DFT results

| Crystal | Symmetry | Functional | Remark | Net magnetic moment [μB/atom] |
|---|---|---|---|---|
| LaPtBe₁₂ | Fm-3c | r²SCAN+rVV10 | - | 0.00 |
| Ce₂SbH₃ | P-3m1 | r²SCAN | the magnetic order is undecided | 0.00 |
| Ti2In | P-3m1 | r²SCAN | - | 0.27 |
| VW₄GaB₂ | I4/mcm | r²SCAN | - | 0.00 |